Computed values

Task: estimate the transition-state theory on optB88-vdW//r2SCAN+rVV10 (no better than guessing on published processes) result for the initial uptake of tris(acetylacetonato)ruthenium with no inhibitor on bare Ru(0001) vs. a-Ta2O5 (4.7 OH/nm²) (precursor supplied at 10 Pa) (remark: r2SCAN+rVV10 missed its lab check on sticking probabilities; first steps on ideal surfaces, not a film's selectivity; one patch of a glass that a learned potential made; the slab has a lower form; this approach missed its lab check on selectivity; uptake on Ru(0001) may be too high).
Answer: log10(R_Ru(0001)/R_Ta2O5) for uptake at 150 °C 0.0 and log10(R_Ru(0001)/R_Ta2O5) for uptake at 350 °C 5.4